Calculated properties

PBEsol gives molybdenum–silicon divacancy in MoSi2 (space group I4/mmm) (remark: not checked against measurements; may not be converged with the cell's size) an Eb (isolated defects minus complex) for Si vacancy and Mo vacancy of 0.59 eV.